Task: estimate the r²SCAN result for orthorhombic Rh₂PdTe₂ (Ibam).
Answer: interband part of Im ε(ω) at a photon energy of 0.5 eV 73, interband part of Im ε(ω) at a photon energy of 0.75 eV 48, interband part of Im ε(ω) at a photon energy of 1 eV 31, interband part of Im ε(ω) at a photon energy of 1.25 eV 37, interband part of Im ε(ω) at a photon energy of 1.5 eV 32 and interband part of Im ε(ω) at a photon energy of 2 eV 22

Task: estimate the r²SCAN result for tetragonal Sn₃Au₄CaBa₂ (P4̄m2).
Answer: interband part of Im ε(ω) at a photon energy of 3 eV 10 and interband part of Im ε(ω) at a photon energy of 5 eV 5.6